formula; system; functional; remark; result
wurtzite-structure Ga0.75Sc0.25N with 2.08% of its cation sites occupied by Gd; stress-free, one quasi-random Ga35Sc12GdN48 cell; HSE06 on r2SCAN+rVV10 geometries; "this method missed its lab check; 4f levels left out"; computed band gap (counting any defect levels) 3.61 eV
wurtzite Al0.83Sc0.17N with La on 4.17% of the cation sites; stress-free, one quasi-random Al38Sc8La2N48 cell; HSE06 on r2SCAN+rVV10 geometries; this method missed its lab check; computed band gap (counting any defect levels) 4.41 eV
polar o-HfO2 with 6.25% of the cations replaced by La and 1.56% of the O sites left vacant as compensation; (001) film at +1% biaxial strain, one quasi-random Hf30La2O63 cell; HSE06 on r2SCAN+rVV10 geometries; not checked against measurements; computed band gap (counting any defect levels) 5.02 eV
polar orthorhombic HfO2 whose cation sites are 3.12% Y and 3.12% Sc, with 1.56% of the O sites vacant to compensate; stress-free, one quasi-random Hf30YScO63 cell, uniform polarization reversal with oxygen crossing the cation planes, through Pbcm; HSE06 on r2SCAN+rVV10 geometries; -; computed band gap (at the transition state) 4.88 eV